Relaxed structures from a DFT study of Ca on Al's site next to Ti on Al's site in AlN (P63mc)

They can include metastable forms, forms that only their symmetry keeps from distorting, and reference structures, such as a clean host or a free molecule. Many lattices were held, and may come from another functional. Learned potentials proposed many of the starting structures, and made any amorphous part.

A supercell with the defect (78 Al, 1 Ca, 80 N and 1 Ti atoms, charge -1, net moment 1 μB), relaxed in HSE06:
160
Lattice="-12.4285 0 0 6.2142 -5.3817 9.9579 -1.5536 13.4542 0" pbc="T T T"
Al -7.743 4.505 0.005
Al -1.573 4.512 0.001
Al -9.304 7.147 0.008
Al -3.132 7.152 0.001
Al -6.214 12.563 0.011
N -7.765 -0.899 1.907
N -4.661 -0.893 1.911
N -1.556 -0.897 1.907
N -6.196 1.792 1.895
N -3.125 1.797 1.897
N -9.215 1.874 1.86
N -0.105 1.877 1.863
N -10.876 4.487 1.898
N -7.744 4.513 1.907
N -4.662 4.487 1.9
N -1.574 4.514 1.9
N -9.312 7.162 1.91
N -6.207 7.184 1.901
N -3.123 7.169 1.906
N -0.001 7.176 1.899
N -10.86 9.841 1.9
N -1.568 9.842 1.901
N -7.764 9.865 1.905
N -4.664 9.871 1.905
N -10.874 -0.992 2.185
Ti -10.875 0.894 2.454
Al -7.747 0.904 2.484
Al -4.66 0.899 2.493
Al -1.574 0.907 2.485
Al -9.298 3.621 2.488
Al -6.211 3.583 2.481
Al -3.108 3.59 2.483
Al -0.026 3.624 2.493
Al -10.877 6.279 2.485
Al -7.75 6.29 2.504
Al -4.669 6.275 2.499
Al -1.561 6.293 2.487
Al -9.313 8.957 2.488
Al -6.211 8.97 2.497
Al -3.118 8.96 2.487
Al 0 8.972 2.486
Al -7.764 11.661 2.493
Al -4.663 11.664 2.494
Al -10.838 11.616 2.551
Al -1.59 11.617 2.55
N -9.287 -1.824 4.443
N -6.21 -1.792 4.391
N -3.112 -1.791 4.391
N -0.035 -1.825 4.442
N -7.765 0.895 4.389
N -4.66 0.897 4.393
N -1.556 0.896 4.389
N -9.323 3.591 4.386
N -6.213 3.577 4.376
N -3.103 3.584 4.381
N -0.005 3.595 4.395
N -7.757 6.281 4.406
N -4.67 6.275 4.404
N -1.553 6.278 4.383
N 1.55 6.274 4.381
N -9.318 8.962 4.383
N -6.213 8.964 4.404
N -3.112 8.963 4.382
N 0 8.967 4.391
N 1.551 0.904 4.506
Al -7.76 -0.896 4.995
Al -4.66 -0.897 4.981
Al -1.561 -0.895 4.994
Al 1.553 -0.916 4.953
Al -9.316 1.794 4.994
Al -6.215 1.791 4.982
Al -3.106 1.793 4.98
Al -0.008 1.796 4.996
Al -7.764 4.474 4.968
Al -4.662 4.469 4.966
Al -1.557 4.488 4.982
Al 1.554 4.484 4.981
Al -9.326 7.172 4.967
Al -6.212 7.178 5.029
Al -3.104 7.174 4.967
Al 0 7.172 4.977
Al -1.561 9.846 4.998
Al 1.56 9.847 4.999
Al -7.773 9.868 4.976
Al -4.655 9.87 4.976
N -7.768 4.454 6.85
N -4.658 4.45 6.848
N -9.344 7.182 6.846
N -3.085 7.181 6.846
N -6.233 -3.573 6.863
N -3.088 -3.573 6.864
N 0.002 -3.601 6.891
N 3.105 -3.599 6.892
N -7.77 -0.887 6.886
N -4.66 -0.896 6.878
N -1.55 -0.888 6.885
N 1.552 -0.914 6.878
N -6.213 1.788 6.882
N -3.104 1.786 6.877
N -0.01 1.803 6.895
N 3.113 1.795 6.89
N -1.556 4.485 6.882
N 1.554 4.485 6.881
N 0 7.172 6.871
N -6.213 7.177 6.957
Al 1.551 0.887 7.444
Al -6.22 -1.781 7.469
Al -3.101 -1.78 7.471
Al 0.001 -1.8 7.462
Al 3.105 -1.797 7.462
Al -7.77 0.903 7.477
Al -4.659 0.897 7.472
Al -1.551 0.899 7.478
Al -6.214 3.586 7.465
Al -3.104 3.577 7.475
Al -0.001 3.591 7.477
Al 3.104 3.581 7.478
Al -7.823 6.242 7.451
Al -4.604 6.239 7.451
Al -1.55 6.28 7.475
Al 1.549 6.279 7.474
Al -6.214 9.032 7.48
Al -3.108 8.96 7.465
Al 0 8.96 7.475
Al 3.108 8.961 7.465
N -4.661 -4.186 9.322
N -4.395 6.115 9.269
N 4.395 6.118 9.27
N -1.55 -4.496 9.361
N 1.554 -4.484 9.371
N 4.656 -4.492 9.362
N 0.001 -1.803 9.369
N 3.105 -1.793 9.369
N -6.247 -1.721 9.357
N -3.075 -1.72 9.359
N -4.66 0.905 9.372
N -1.534 0.899 9.373
N 1.543 0.876 9.358
N 4.651 0.915 9.374
N -3.067 3.525 9.37
N 3.063 3.533 9.373
N -6.215 3.591 9.369
N 0.003 3.585 9.373
N -1.503 6.273 9.371
N 1.503 6.277 9.37
Al -6.249 -3.508 9.933
Al -3.072 -3.51 9.932
Al -4.606 4.437 9.946
Al 4.606 4.439 9.947
Ca -6.213 7.143 9.887
Al -3.059 7.147 9.949
Al 3.059 7.151 9.949
Al 0 -3.594 9.953
Al 3.107 -3.588 9.954
Al -4.663 -0.89 9.95
Al 1.549 -0.906 9.953
Al -6.216 1.799 9.957
Al 0.009 1.797 9.954
Al -1.548 4.48 9.954
Al 1.548 4.487 9.956
